Computed values

| Compound | Space group | System | Functional | Remark | Result |
|---|---|---|---|---|---|
| 4H-SiC | P63mc | W on Si's site, on the 2a site with 4 C neighbours at a mean 1.88 Å | DD-RSH-CAM | - | zero-phonon transition energy for hole capture by the q = 0 defect 1.74 eV; Franck–Condon shift for hole capture at charge 0 0.34 eV; mean phonon energy ħω for hole capture at q = 0 91 meV; lower bound on the HR factor for hole capture at charge 0 3.8; classical activation energy for non-radiative capture of a hole by the defect with charge 0 1.43 eV; emission peak energy for radiative hole capture in charge state 0 1.40 eV |
| ZrCu | P2_1/m | structure optimized with r2SCAN, axes chosen so that c > b > a | r2SCAN+SOC | the lattice has imaginary phonons at 295 K in one or more functionals | ρ×λ figure of merit (constant mean free path, from the isotropic average of the conductivity tensor) 15.4 ×10⁻¹⁶ Ω m² |